First-principles data

[a collision-limit estimate on r2SCAN-D4//PBE0-D3(BJ)] gas-phase reaction Ru(C6H6)(chd) → Ru(C6H6) + chd, chd: 1,3-cyclohexadiene (remark: not checked against measurements): log10 k∞ (s⁻¹), upper bound, 200 °C = -19.3, log10 k∞ (s⁻¹), upper bound, 300 °C = -12.4, log10 k∞ (s⁻¹), upper bound, 400 °C = -7.6
[a collision-limit estimate on CCSD(T)//PBE0-D3(BJ)] the gas-phase reaction Li(dmp) → Li + dmp, dmp: 3-dimethylaminopropyl (remark: not checked against measurements): log10 k∞ (s⁻¹), upper bound, 200 °C = -9.6, log10 k∞ (s⁻¹), upper bound, 300 °C = -4.9, log10 k∞ (s⁻¹), upper bound, 400 °C = -1.7